First-principles data

Si2H6 adsorbed on Ru(10-15) with an O precoverage of 8.9 nm⁻² (supercell area of 1.35 nm²) was studied in optB88-vdW//rev-vdW-DF2 (remark: the same calculation in rev-vdW-DF2 missed its lab check on clean surfaces; it may split as it lands; the search may have missed a lower arrangement of the layer), where its adsorption energy ΔE_ads (exothermic negative) equals -1.10 eV.